Simulation summary

Crystal & Case & Theory & Remark & I$_{IR}$ per cell (in-plane, x + y) [km/mol] \\
\hline
β-Si$_{3}$N$_{4}$(0001) with surface densities of 6.0 nm⁻² for NH$_{2}$ and 6.0 nm⁻² for NH & band of the antisymmetric C-H stretch of CH2 bonded to two C (one mode per cell) at the reacting site after the step N-H* + Ru(EtCp)(dmpd) → N-Ru(EtCp)* + Hdmpd (dmpd = 2,4-dimethylpentadienyl), 1.5 nm² supercell & DFT-PBEsol & not checked against measurements; the product may have lower forms; rough, from few k-points & 12 \\